LAK on r2SCAN geometries run on amorphous InGaZnO4 of low density (4.75 g/cm³), O atom (bonded to 2 In and 1 Ga at 1.82 to 2.24 Å), defect-free, quenched sample 3 (remark: such values missed their lab check; a learned potential made the glass; the sign means little, as η is near 1) finished: ¹⁷O quadrupole coupling C_Q (eQV_zz/h) = 4.24 MHz